DFT results

HSE06 on r2SCAN geometries run on amorphous In-Ga-Zn oxide (In:Ga:Zn = 1:3:6), Zn atom (bonded to 3 O and 1 H; to 4 O without the defect; 1.69 Å from the defect) at an O vacancy holding one H (charge +1; as H on metal; the missing O was bonded to 4 Zn; nearest metals Zn at 1.8 Å, Zn at 2.1 Å, Zn at 2.7 Å, Zn at 2.8 Å and Ga at 3.5 Å) (remark: such values missed their lab check; a learned potential made the glass) finished: ⁶⁷Zn quadrupolar coupling constant C_Q = -10.4 MHz
LAK on r2SCAN geometries run on amorphous In-Zn oxide (In:Zn = 1:2), Zn atom (bonded to 4 O; 2.56 Å from the defect) at an O vacancy holding one H (charge +1; as H on metal; the missing O was bonded to 1 In and 3 Zn; nearest metals Zn at 1.9 Å, Zn at 2.0 Å, In at 2.3 Å, Zn at 2.6 Å and Zn at 3.4 Å) (remark: such values missed their lab check; a learned potential made the glass) finished: ⁶⁷Zn quadrupolar coupling constant C_Q = 54.6 MHz
HSE06 on r2SCAN geometries run on amorphous GaZnO_x (Ga/Zn = 1/2), Zn atom (neighbours O at 1.95, 1.98 and 2.03 Å; H at 1.63 Å; nearest metal Zn at 3.07 Å; 1.63 Å from the defect) at an O vacancy holding one H (charge -1; as H on metal; the missing O was bonded to 1 Ga and 3 Zn; nearest metals Zn at 1.8 Å, Zn at 1.9 Å, Ga at 2.3 Å, Zn at 2.4 Å and Zn at 3.3 Å) (remark: such values missed their lab check; a learned potential made the glass; metals trap two of the electrons, and in HSE06 such forms are almost never as stable as charge +1; includes a lasting rearrangement of the glass; the sign means little, as η is near 1) finished: ⁶⁷Zn quadrupolar coupling constant C_Q = 16.1 MHz, asymmetry ηQ of the quadrupole coupling tensor = 0.90
HSE06 on r2SCAN geometries run on In-Ga-Zn oxide (amorphous, 1:1:2 metal atomic ratio), Zn atom (bonded to 4 O; 3.72 Å from the defect) at an O vacancy holding one H (charge -1; as H on metal; the missing O was bonded to 2 In and 2 Zn; nearest metals Zn at 1.9 Å, In at 2.1 Å, Zn at 2.7 Å, In at 3.0 Å and Ga at 3.2 Å) (remark: such values missed their lab check; a learned potential made the glass; metals trap two of the electrons, and in HSE06 such forms are almost never as stable as charge +1) finished: ⁶⁷Zn quadrupolar coupling constant C_Q = -21.3 MHz
LAK on r2SCAN geometries run on amorphous GaZnO_x (Ga/Zn = 1/1), Zn atom (bonded to 4 O; 3.23 Å from the defect) at an O vacancy holding two H (charge +2; as one H on metal and a hydroxyl; the missing O was bonded to 1 Ga and 2 Zn; nearest metals Ga at 1.7 Å, Zn at 2.1 Å, Zn at 2.1 Å, Zn at 2.9 Å and Zn at 3.8 Å) (remark: such values missed their lab check; a learned potential made the glass; the sign means little, as η is near 1) finished: ⁶⁷Zn quadrupolar coupling constant C_Q = 29.7 MHz
HSE06 on r2SCAN geometries run on amorphous InZnO_x (In/Zn = 1/5), Zn atom (bonded to 4 O; 3.88 Å from the defect) at an O vacancy holding two H (charge 0; as two H on metals; the missing O was bonded to 4 Zn; nearest metals Zn at 1.9 Å, Zn at 1.9 Å, Zn at 2.3 Å, Zn at 2.4 Å and Zn at 3.1 Å) (remark: such values missed their lab check; a learned potential made the glass) finished: ⁶⁷Zn quadrupolar coupling constant C_Q = 13.9 MHz
r2SCAN meta-GGA run on amorphous GaZnO_x (Ga/Zn = 1/5), Zn atom (bonded to 4 O; to 3 O without the defect; 2.50 Å from the defect) at interstitial H (charge -1; as a hydroxyl; nearest metals Zn at 2.5 Å, Zn at 2.5 Å, Zn at 2.6 Å, Zn at 2.6 Å and Zn at 2.9 Å) (remark: such values missed their lab check; a learned potential made the glass; it may ionize in a larger cell; metals trap two of the electrons, and in HSE06 such forms are almost never as stable as charge +1; includes a lasting rearrangement of the glass) finished: ⁶⁷Zn quadrupolar coupling constant C_Q = 19.5 MHz, asymmetry ηQ of the quadrupole coupling tensor = 0.54
HSE06 on r2SCAN geometries run on amorphous InGaZnO4 (cooled at 3 K/ps), Zn atom (bonded to 4 O; 3.69 Å from the defect) at an O vacancy (charge +2; the missing O was bonded to 2 In and 1 Ga; nearest metals Ga at 2.3 Å, In at 2.5 Å, Zn at 2.6 Å, In at 2.9 Å and Zn at 3.2 Å) (remark: such values missed their lab check; a learned potential made the glass; includes a lasting rearrangement of the glass) finished: ⁶⁷Zn quadrupolar coupling constant C_Q = 20.0 MHz
LAK on r2SCAN geometries run on In-Ga-Zn oxide (amorphous, 2:1:3 metal atomic ratio), Zn atom (bonded to 4 O and 1 H; to 4 O without the defect; 1.80 Å from the defect) at two interstitial H from a split H2 (charge 0; as one H on metal and a hydroxyl; the metals nearest to either H are Zn at 1.7 Å, Zn at 1.8 Å, Zn at 2.2 Å, In at 2.6 Å and In at 2.8 Å) (remark: such values missed their lab check; a learned potential made the glass) finished: ⁶⁷Zn quadrupolar coupling constant C_Q = -4.9 MHz
r2SCAN meta-GGA run on amorphous InZnO_x (In/Zn = 1/3), Zn atom (bonded to 4 O; 3.14 Å from the defect) at an O vacancy with one H 3.4 Å away (charge -1; as H on metal; the missing O was bonded to 4 Zn; the metals nearest to the vacant site are In at 1.8 Å, Zn at 1.9 Å, Zn at 1.9 Å, Zn at 2.7 Å and Zn at 3.1 Å) (remark: such values missed their lab check; a learned potential made the glass; it may ionize in a larger cell; metals trap two of the electrons, and in HSE06 such forms are almost never as stable as charge +1) finished: ⁶⁷Zn quadrupolar coupling constant C_Q = 10.4 MHz, asymmetry ηQ of the quadrupole coupling tensor = 0.53